At the DFT-PBEsol level, RbVN<sub>2</sub> (space group I-42d, #122) (remark: doubtful) shows an average ε<sub>∞</sub> of 13.18 and a long-wavelength index of refraction (isotropic average) of 3.630.
At the DFT-PBEsol level, LaScS<sub>3</sub> (space group Cmcm, #63) (remark: doubtful) shows an average ε<sub>∞</sub> of 8.805 and a long-wavelength index of refraction (isotropic average) of 2.967.
According to DFT (r2SCAN), AgAuGa<sub>2</sub>Se<sub>4</sub> (space group P2/m, #10) has an average ε<sub>∞</sub> of 4.769 and a long-wavelength index of refraction (isotropic average) of 2.184.
According to r2SCAN+D3(BJ), HgSc2Se2Te2 (space group C2) (+3% biaxial strain in the (001) plane) has an average ε<sub>∞</sub> of 6.971 and a long-wavelength index of refraction (isotropic average) of 2.640.